Computed values

ordered Sn0.5Si0.5O2 (P-421m) (under biaxial strain of +1.5% in the (001) plane, other dimensions fixed) was studied in MACE-MPA-0 (machine-learned potential), where its elastic strain energy equals 5.573 meV atom⁻¹ and its mean biaxial stress (tension positive) equals 5.534 GPa.
Hf2Au3Ga3 (Amm2) (-2.4% [001] uniaxial strain) was studied in MACE-MPA-0 (machine-learned potential), where its elastic strain energy equals 1.554 meV atom⁻¹ and its uniaxial normal stress (compression negative) equals -1.334 GPa.
Within PBEsol, Cu2GaAlO4 (P-3m1) (+2.4% biaxial strain in the (0001) plane, other dimensions held) is found to have an elastic strain energy of 11.98 meV atom⁻¹ and a mean biaxial stress (tension positive) of 7.587 GPa.
Within PET-MAD-S 1.6+D3(BJ) (machine-learned potential), AlCl3 (C2/m) (-1.2% isotropic strain within the (001) plane) is found to have an elastic strain energy of 2.185 meV atom⁻¹ and a mean biaxial stress (tension positive) of -1.356 GPa.
Within MACE-MPA-0+D3(BJ) (machine-learned potential), NbS2Cl2 (C2/m) (-2.4% [100] uniaxial strain) is found to have an elastic strain energy of 3.342 meV atom⁻¹ and a uniaxial normal stress (compression negative) of -2.039 GPa.
alpha-Bi2SeO5 (Aem2) (-0.8% isotropic strain within the (001) plane) was studied in PBE+D3(BJ), where its elastic strain energy equals 0.529 meV atom⁻¹ and its mean biaxial stress (tension positive) equals -0.711 GPa.
SiO2 (Cc) (-2.4% [010] uniaxial strain) was studied in BKS (force field) (remark: doubtful: it relaxed to a cell whose proportions differ from the given one's by over 8%), where its elastic strain energy equals 1.570 meV atom⁻¹ and its uniaxial normal stress (compression negative) equals -1.415 GPa.
Within PBE, W2MoSi6 (C222) (+0.5% uniaxial strain along [001]) is found to have an elastic strain energy of 0.337 meV atom⁻¹ and a uniaxial normal stress (compression negative) of 1.656 GPa.
LaN3O6 (R3m) (-3.6% biaxial strain in the (0001) plane) was studied in PBEsol, where its elastic strain energy equals 8.392 meV atom⁻¹ and its mean biaxial stress (tension positive) equals -2.394 GPa.
L12 Ni3Fe (Pm-3m) (+2.4% biaxial strain in the (110) plane) was studied in EAM (force field), where its elastic strain energy equals 20.19 meV atom⁻¹ and its mean biaxial stress (tension positive) equals 11.70 GPa.
CoNi3Si8 (Cmmm) (uniaxial ε_[010] = +1.6%, ε⊥ = 0) was studied in GFN1-xTB (tight binding), where its elastic strain energy equals 1.243 meV atom⁻¹ and its uniaxial normal stress (compression negative) equals 1.692 GPa.
Ca2NCl (R-3m) (-3% uniaxial strain along [0001]) was studied in PBE+D3(BJ), where its elastic strain energy equals 5.636 meV atom⁻¹ and its uniaxial normal stress (compression negative) equals -3.220 GPa.
Within GFN1-xTB (tight binding), ordered Ge0.5Si2.5N4 (Pm) (-2% isotropic strain within the (001) plane) is found to have an elastic strain energy of 9.439 meV atom⁻¹ and a mean biaxial stress (tension positive) of -6.652 GPa.
Within PBEsol, La2NiZnO6 (R-3) (+3% [0001] uniaxial strain) is found to have an elastic strain energy of 6.047 meV atom⁻¹ and a uniaxial normal stress (compression negative) of 5.751 GPa.
Within MACE-MPA-0 (machine-learned potential), famatinite (Cu3SbS4) (under biaxial strain of +1.5% in the (001) plane, other dimensions fixed) is found to have an elastic strain energy of 3.572 meV atom⁻¹ and a mean biaxial stress (tension positive) of 1.852 GPa.
ScYAl2O6 (P-3m1) (-1% isotropic strain within the (0001) plane) was studied in PET-OMat-S (machine-learned potential), where its elastic strain energy equals 1.855 meV atom⁻¹ and its mean biaxial stress (tension positive) equals -2.645 GPa.
Sn2GeTe3 (P-3m1) (-1% isotropic strain within the (11-20) plane) was studied in PET-MAD-S 1.6 (machine-learned potential), where its elastic strain energy equals 1.516 meV atom⁻¹ and its mean biaxial stress (tension positive) equals -0.820 GPa.
GaPO4 (I-4) (+3.6% [110] uniaxial strain) was studied in MACE-MPA-0 (machine-learned potential), where its elastic strain energy equals 2.342 meV atom⁻¹ and its uniaxial normal stress (compression negative) equals 1.341 GPa.
Within PET-OMat-S (machine-learned potential), FeCuIr4Se8 (F-43m) (+0.5% uniaxial strain along [001]) (remark: not the ground state) is found to have an elastic strain energy of 0.119 meV atom⁻¹ and a uniaxial normal stress (compression negative) of 0.387 GPa.
Within PET-OMAD-S (machine-learned potential), LiAlW2O8 (P2) (under biaxial strain of -2.25% in the (100) plane, other dimensions fixed) is found to have an elastic strain energy of 11.97 meV atom⁻¹ and a mean biaxial stress (tension positive) of -8.715 GPa.
Sr2TiNbO6 (I4/m) (under biaxial strain of +3% in the (001) plane, other dimensions fixed) was studied in MACE-MPA-0 (machine-learned potential), where its elastic strain energy equals 24.73 meV atom⁻¹ and its mean biaxial stress (tension positive) equals 9.545 GPa.
Within rigid-ion Morse (force field), ZnGeO3 (C2/c) (+2.4% [001] uniaxial strain) is found to have an elastic strain energy of 3.500 meV atom⁻¹ and a uniaxial normal stress (compression negative) of 3.524 GPa.
CoNiTe2 (P-3m1) (-1% [0001] uniaxial strain) was studied in SevenNet-l3i5 (machine-learned potential), where its elastic strain energy equals 0.886 meV atom⁻¹ and its uniaxial normal stress (compression negative) equals -1.576 GPa.
Within PET-OMat-S (machine-learned potential), Ti5CN4 (C2/m) (+2.25% shear, axes [001] and [010]) is found to have an elastic strain energy of 2.770 meV atom⁻¹ and a τ of 4.037 GPa.